First-principles data

* polar o-phase (Pca21) Hf₀.₅Zr₀.₅O₂ (101) film with 8 layers of metal ions and vacuum on both sides, c-axis polarization, alternating hafnium and zirconium planes, HF uptake of 3 per 37 Å² per side: r²SCAN+rVV10 (remark: not checked against measurements; it may have no barrier to the lower form; only metastable) mean bond length of OH bound to 3 cations (at the polarization's positive face) 2.28 Å, mean Bader charge of OH bound to 3 cations (at the polarization's positive face) -0.68 e, mean bond length of H2O bound to 1 cation (at the polarization's positive face) 2.29 Å, mean Bader charge of H2O bound to 1 cation (at the polarization's positive face) 0.05 e